| crystal | theory | remark | adatom hop rate per path along the easy diffusion direction at 25 °C [s⁻¹] | adatom hop rate per path along the easy diffusion direction at 100 °C [s⁻¹] | adatom hop rate per path along the easy diffusion direction at 250 °C [s⁻¹] | adatom hop rate per path along the easy diffusion direction at 400 °C [s⁻¹] |
|---|---|---|---|---|---|---|
| isolated Ru adatom on Cu(100) with 25% Au in the top layer | transition-state theory on r²SCAN+rVV10 | not checked against measurements; the adatom is metastable, as it's lower once it enters or rearranges the surface; the added element's arrangement is assumed | 390 | 41000 | 8.3e+06 | 1.6e+08 |
| single Au adatom on H/Ru(0001) (θ_H = 1 ML in fcc hollows) | transition-state theory on r²SCAN+rVV10 | this method missed its lab check on barriers; the prefactor is assumed, and may be tenfold off | 7.5e+07 | 9.1e+08 | 1.7e+10 | 9.3e+10 |